| Crystal | Space group | Method | Mean interband ε″ (800–2500 nm) |
|---|---|---|---|
| La4PNTe2 | P2/m | r2SCAN+rVV10 | 9.5 |
| ScHf3Co2 | Pmc21 | r2SCAN | 26 |
| Sc4Zn2Ga5 | P2/m | r2SCAN | 37 |
| Sc8C5 | C2/m | r2SCAN | 12 |
| LaNbSn3 | P63/mmc | r2SCAN | 25 |
| Y2AlTe | Cmcm | r2SCAN+rVV10 | 19 |
| Y2Pd3ZnSn4 | P-4m2 | r2SCAN | 27 |
| Sm2MgGe2 | P4/mbm | r2SCAN | 16 |
| VRh2 | Pnma | r2SCAN | 49 |
| zirconium diarsenide (ZrAs2) | P4/nmm | r2SCAN | 17 |
| Y3RhPd2In2Sn | Amm2 | r2SCAN | 25 |
| Ta4InC3 | P63/mmc | r2SCAN | 23 |